Calculated properties

With LDA, we obtain for a sheet of SnGeS4 [P2/m] (2 layers) an electron affinity (EA) of 5.93 eV.
Calculations on monoclinic Hf2CN [No. 6] with MS2 yield an average DOS within approximately ±0.4 eV of the Fermi level of 0.215 states/eV per atom.
Calculations on a neutral Te vacancy in hexagonal MgTe (magnesium telluride) [No. 181] (24-atom supercell, Mg-rich conditions) with r2SCAN yield an E_form of 2.11 eV.
Calculations on a (100) thin film of Cu3Si (copper silicide) (ca. 7 Å thick, outermost copper exchanged for zinc) with PBEsol yield an average DOS within approximately ±0.2 eV of the Fermi level of 0.256 states/eV per atom.
Calculations on the (1 0 1) surface plane of tetragonal KInTe2 (potassium indium telluride) [No. 140] (t_film = 11.4 Å) with RPBE+D3 yield a calculated E_gap of 1.35 eV.
With CHGNet 0.3.0 (machine-learned potential), we obtain for the (1 1 1) surface plane of L12 FePd3 (t_film = 4.4 Å) a specific surface energy of 0.86 J m-2.
Calculations on a neutral Sc vacancy in rock salt ScAs (32-atom supercell, As-rich conditions) with PET-MAD-S 1.6 (machine-learned potential) yield an E_form of 2.13 eV.
Calculations on the (001) surface of SC16 GaAs [Pa-3] (10.6 Å film) with r2SCAN yield a calculated Eg (direct) of 0.883 eV. In the lab, bulk GaAs (sphalerite, F-43m) shows a band gap of 1.42 eV (298 K).
Calculations on a free-standing 2D crystal of monoclinic PdSeO3 [No. 11] (1L) with HSE06@PBE yield an ionization potential (IP) of 6.33 eV.
With r2SCAN+rVV10, we obtain for the (1 1 0) surface plane of zinc blende Si0.5Ge0.5 [No. 216] (3.9-Å-thick slab passivated with hydrogen) an electron affinity (EA) of 2.73 eV.
Calculations on the (1 1 0) surface plane of bcc Fe [No. 229] (t_film = 9.8 Å) with PBE (remark: doubtful: it includes the strain energy of another functional's geometry) yield a specific surface energy of 2.54 J m-2. Experiment gives Fe (Im-3m) a mean surface energy of 2.1 J/m² (generally measured just below the melting point).
Calculations on the (11-20) surface plane of wurtzite MgSe [No. 186] (t_film = 6.3 Å) with r2SCAN+D3(BJ) (remark: doubtful: it includes the strain energy of another functional's geometry) yield a specific surface energy of 0.64 J m-2.
Calculations on a neutral Al-on-As antisite defect in zinc blende AlAs (32-atom supercell, Al-rich conditions) with PBE yield an E_form of 2.79 eV.
Calculations on O-site N (site 1 of 2) in rhombohedral LuIn2GaO6 (lutetium indium gallium oxide) [No. 146] (1-in-24 replacement) with PBE yield a cell length a of 5.475 Å, a c lattice constant of 14.61 Å, an average of the 4 shortest interatomic distances from the doping site of 2.234 Å and a ΔV/V (per-atom volumes) of 0.454 %.
Calculations on InGaS3 [R32] with PET-OMAD-S (machine-learned potential) yield a C44 of 20.43 GPa, a VRH Poisson's ratio of 0.351, a longitudinal sound speed in the polycrystalline material of 5.083 km/s, a transverse sound velocity vt of the polycrystalline aggregate of 2.438 km/s and a Debye temperature from elastic constants of 300.9 K.
With PBEsol, we obtain for As substituting for N (next to 4 Hf and 2 Ti) in HfTiN2 [P4/mmm] (25% As) an average DOS within approximately ±0.4 eV of the Fermi level of 0.546 states/eV per atom.
Calculations on hexagonal ordered FeSe0.5Te0.5 [No. 187] with PBE yield an average DOS within approximately ±0.2 eV of the Fermi level of 1.082 states/eV per atom, a spin polarization around the Fermi energy of -42.88 % and a maximum spin magnetic moment on a single atom of 2.216 μB.
Calculations on the (11-20) surface plane of hexagonal intermetallic CoZn [No. 187] (t_film = 7.7 Å) with PBEsol yield a vacuum work function of 4.36 eV.
With PBE+D3(BJ), we obtain for rhombohedral TaS2 (tantalum sulfide) [No. 166] a cell length a of 3.328 Å, a c lattice constant of 35.20 Å, a crystal density of 7.233 g cm⁻³, an average nearest-neighbor distance of 2.466 Å and a mean interlayer spacing ⟨d⟩ of 5.866 Å. Experiment gives TaS2 (R-3m) a = 3.335, c = 35.85 Å (6R). Experiment gives TaS2 (phase not stated) a density of 6.86 g/cm³.
With AM05, we obtain for Sn2Ge5C [Pm] an average volume per atom of 23.4 Å^3/atom.
Calculations on L10 AuPd with PBEsol yield an average volume per atom of 15.7 Å^3/atom.
Calculations on a neutral B vacancy (5-fold site) in orthorhombic LaB4C2 [No. 38] (relative to the pure elements, supercell of 28 atoms) with PBE yield an E_form of 0.17 eV.
With PBEsol, we obtain for trigonal SnHfTi2O8 (tin hafnium titanium oxide) [No. 156] a hole effective mass (harmonic mean over directions) of 1.536 m₀.
Calculations on the (1 0 0) surface plane of tetragonal WRuN (tungsten ruthenium nitride) [No. 129] (t_film = 5.7 Å) with r2SCAN (remark: doubtful: the cells may differ in a second way, such as a distortion that only some of them made, so their differences needn't come from the stated change) yield a vacuum work function of 5.01 eV.
With PBE+D3(BJ), we obtain for a neutral S vacancy in HfSSe [P3m1] (under +1% of biaxial strain in the (0001) plane, 27-atom cell, from the pure elements) an E_form of 4.12 eV.
Calculations on a neutral C vacancy (next to 3 Ti and 3 W) in rhombohedral WTi3C4 (tungsten titanium carbide) [No. 166] (32-atom supercell) with r2SCAN yield an average DOS within approximately ±0.4 eV of the Fermi level of 0.254 states/eV per atom.
With LDA, we obtain for Hf-site Zr in cubic Hf3NbN4 (hafnium niobium nitride) [No. 221] (16.7% Zr substitution) an average DOS within approximately ±0.4 eV of the Fermi level of 0.384 states/eV per atom.
With PBE, we obtain for Ga substituting for Al in Ti3Ta3Al2C4 [P-3m1] (16.7% Ga) a cell length a of 3.097 Å, a c lattice constant of 18.91 Å, an average of the 12 shortest interatomic distances from the doping site of 2.984 Å and a ΔV/V (per-atom volumes) of -0.153 %.
With MACE-MPA-0 (machine-learned potential), we obtain for orthorhombic V2Ta2CN3 [No. 42] a transverse sound velocity vt of the polycrystalline aggregate of 3.307 km/s and a Debye temperature from elastic constants of 511.0 K.
Calculations on a neutral S-on-W antisite defect (next to 3 S and 3 Se) in trigonal ordered WS0.5Se1.5 [No. 156] (24-atom supercell) with rev-vdW-DF2 yield a calculated highest occupied to lowest unoccupied eigenvalue gap of 0.000 eV and a calculated width of the largest electronic gap close to EF of 0.250 eV.
Calculations on Ru-site Ni in rhombohedral intermetallic RuIr [No. 166] (1-in-16 replacement) with PBEsol yield an average DOS within approximately ±0.4 eV of the Fermi level of 0.940 states/eV per atom.
Calculations on a neutral Co-on-Mo antisite defect in cubic intermetallic HfMoCo4 [No. 216] (relative to the pure elements, supercell of 24 atoms) with PBEsol yield an E_form of 0.14 eV.